First-principles data

## Tl₂WO₄ [C2]
DD-RSH-CAM with spin-orbit coupling results
offset of the lowest direct gap above the band gap calculated with DD-RSH-CAM: 0.28 eV

## two-layer pseudowollastonite (CaSiO₃)
DD-RSH-CAM results
offset of the lowest direct gap above the band gap calculated with DD-RSH-CAM: 0.04 eV